Simulation summary

a-Al2O3 (7.2 OH/nm²), reaction O-H* + MoO2Cl2 → O-MoO2Cl* + HCl at a full inhibitor layer of butyl(dimethylamino)dimethylsilane (bound by SiMe2(nBu)(NMe2) + H* → SiC6H15* + C2H7N; 2.7 per nm²), less one molecule per cell,, 1.11 nm² cell / ωB97M-V//r2SCAN+rVV10 (remark: not checked against measurements; one patch of a glass that a learned potential made; the reference layer relaxed to a lower form; the slab has a lower form) / E_TS relative to the separated reactants -0.16 eV / barrier height measured from the adsorbed state 0.91 eV / reaction energy to the adsorbed products, relative to the separated reactants -0.67 eV / E(separated products) − E(separated reactants) -0.42 eV
amorphous SiO2 with 4.1 OH per nm², reaction O-[C4H12NSi]* + HfCp2Cl2 → O-Hf(C5H5)2Cl* + [C4H12NSi]Cl (HfCp2Cl2 = dichlorobis(cyclopentadienyl)hafnium) at a full inhibitor layer of bis(dimethylamino)dimethylsilane (bound by SiMe2(NMe2)2 + H* → SiC4H12N* + C2H7N; 2.1 per nm²), 1.45 nm² cell / ωB97M-V//r2SCAN+rVV10 (remark: not checked against measurements; a higher saddle may lie on the way; one patch of a glass that a learned potential made; the slab has a lower form) / E_TS relative to the separated reactants 2.08 eV / barrier height measured from the adsorbed state 3.07 eV